{"formula": "W2Nb2S3Se5", "sg": "#6", "case": "As substitutional on Se (site 1 of 5), 1 in 10", "xc": "rev-vdW-DF2", "density of states within about 0.4 eV of the Fermi level [states/eV per atom]": 0.482}
{"formula": "ZnY3", "sg": "#123", "case": "neutral Zn self-interstitial, 32-atom cell", "xc": "DFT-LDA", "density of states within about 0.4 eV of the Fermi level [states/eV per atom]": 1.275}
{"formula": "Ca2MgCu3As4", "sg": "C222", "xc": "r²SCAN", "density of states within about 0.4 eV of the Fermi level [states/eV per atom]": 0.115}
{"formula": "RuIr3Co3", "sg": "P63/m", "case": "neutral Co vacancy, 28-atom cell", "xc": "HSE", "density of states within about 0.4 eV of the Fermi level [states/eV per atom]": 0.477, "spin polarisation near the Fermi level [%]": 7.63, "net spin moment of the cell [μB]": 35, "largest spin moment on one atom [μB]": 2.298}
{"formula": "IrLa2Ge3", "sg": "#191", "case": "Ru substitutional on Ir, 1 in 4", "xc": "r2SCAN+D3(BJ)+SOC", "density of states within about 0.4 eV of the Fermi level [states/eV per atom]": 0.443}
{"formula": "TaFr2Cl6", "sg": "#225", "case": "Br substitutional on Cl, 1 in 24", "xc": "HSE03", "remark": "doubtful: the cell isn't fully relaxed", "density of states within about 0.4 eV of the Fermi level [states/eV per atom]": 0.707}
{"formula": "Sn5Cu10Te13I2", "sg": "#1", "case": "far pair", "xc": "HSE", "remark": "doubtful: the average over energy may be far from the value at the Fermi level itself, and can even change the other way", "density of states within about 0.4 eV of the Fermi level [states/eV per atom]": 0.213}
{"formula": "SnGe3", "sg": "#166", "case": "Al substitutional on Sn, 1 in 8", "xc": "HSE", "density of states within about 0.4 eV of the Fermi level [states/eV per atom]": 0.105}
{"formula": "Y8GeAs4S3", "sg": "#166", "case": "neutral S vacancy, 32-atom cell", "xc": "HISS", "density of states within about 0.4 eV of the Fermi level [states/eV per atom]": 0.225}
{"formula": "Mg4AuZn3", "sg": "R-3m", "case": "Pt substituting for Au, 1 in 4", "xc": "vdW-DF2", "density of states within about 0.4 eV of the Fermi level [states/eV per atom]": 0.334}
{"formula": "FeUSi", "sg": "#62", "case": "Zr substitutional on U, 12.5% Zr", "xc": "GGA-PBEsol", "density of states within about 0.4 eV of the Fermi level [states/eV per atom]": 1.432, "spin polarisation near the Fermi level [%]": 3.23, "net spin moment of the cell [μB]": 1.243, "largest spin moment on one atom [μB]": 0.246}
{"formula": "FeTi6Ge2", "sg": "#189", "xc": "GGA-PBEsol", "density of states within about 0.4 eV of the Fermi level [states/eV per atom]": 1.058}
{"formula": "Sn5Cu6Au", "sg": "#187", "case": "Pd substitutional on Cu (site 1 of 3), 1 in 18", "xc": "r²SCAN", "density of states within about 0.4 eV of the Fermi level [states/eV per atom]": 0.339}
{"formula": "AgAuMg2", "sg": "#123", "case": "neutral Au antisite on the Ag site, 32-atom cell", "xc": "HSE", "density of states within about 0.4 eV of the Fermi level [states/eV per atom]": 0.246}
{"formula": "AlCo4B", "sg": "#97", "xc": "OFR2", "density of states within about 0.4 eV of the Fermi level [states/eV per atom]": 1.006, "spin polarisation near the Fermi level [%]": -59.62, "largest spin moment on one atom [μB]": 1.287}
{"formula": "Sn2GeSi2C", "sg": "#8", "xc": "GGA-PBEsol", "density of states within about 0.4 eV of the Fermi level [states/eV per atom]": 0.194}